* C (Fd3̄m), single vacancy neighboring a substitutional B atom, net spin 2 μB at charge -1 and 1 μB at charge -2: r²SCAN (remark: the pair isn't bound at some charges; such values missed their lab check) E_rel (q = -1, from the q = -2 geometry) 0.17 eV, Huang–Rhys factor on the q = -1 potential energy surface, starting from the q = -2 structure 2.5, effective phonon frequency ħΩ for charge state -1 in the -1/-2 configuration coordinate diagram 67 meV, E_rel (q = -2, from the q = -1 geometry) 0.15 eV, Huang–Rhys factor on the q = -2 potential energy surface, starting from the q = -1 structure 2.4, effective phonon frequency ħΩ for charge state -2 in the -1/-2 configuration coordinate diagram 61 meV